DFT results

Compound; Symmetry; Theory; Result
TiW2N3; Cm; HSE06; electronic DOS in a window of about ±0.2 eV centered on the Fermi energy 0.268 states/eV per atom
Ge3S4Te2; P3m1; vdW-DF3-opt2; theoretical E_gap 0.00 eV